DFT results

Langmuir–Hinshelwood step MoOCl4* + Zn* → MoOCl3* + ZnCl* on the (110) surface of Mo precovered with 14.3 Zn per nm², 1.12 nm² of surface per periodic cell; RPBE//rev-vdW-DF2 (remark: the barrier may be too low, as DFT didn't follow the whole path; DFT didn't follow the whole path); barrier height from the separately adsorbed reactants 0.19 eV
reaction Rh(C2H4)2(acac)* + O* → Rh(CH3C(O)CHC(CH2)O)(C2H4)2* + OH* on Rh(111), acac: acetylacetonate; r²SCAN+rVV10//rev-vdW-DF2 (remark: the same calculation in rev-vdW-DF2 missed its lab check; the slab's lower magnetic state isn't used); barrier height from the separately adsorbed reactants 1.10 eV
reaction Ru(Me-amd)2* + O* → Ru(CH3NC(CH2)NCH3)(Me-amd)* + OH* on Ru(10-11), Me-amd: N,N'-dimethylacetamidinate; r²SCAN+rVV10//rev-vdW-DF2 (remark: the same calculation in rev-vdW-DF2 missed its lab check; a lower path, on which other bonds change too, may exist); barrier height from the separately adsorbed reactants 1.43 eV
reaction Ir(cod)(Cp)* + O* → Ir(cyclo[CCH2CH2CHCHCH2CH2CH])(Cp)* + OH* on Ir(111), cod: 1,5-cyclooctadiene; optB88-vdW//rev-vdW-DF2 (remark: the same calculation in rev-vdW-DF2 missed its lab check; a lower path, on which other bonds change too, may exist); barrier height from the separately adsorbed reactants 0.75 eV